{"formula": "wurtzite gallium nitride", "case": "Os on the Ga site, charge 0, spin 1/2, about Cs symmetry, nucleus: Ga with 4 N at 1.95 to 1.96 Å, 3.19 Å from the atom with the most spin, mean of 2 alike", "xc": "hybrid DFT (HSE06)", "remark": "the isotropic part lacks core polarization", "⁶⁹Ga principal hyperfine coupling constant (smallest in magnitude) [MHz]": 9.23, "⁶⁹Ga principal hyperfine coupling constant (second largest in magnitude) [MHz]": 10.4, "⁶⁹Ga A-tensor eigenvalue of largest magnitude [MHz]": 11.2}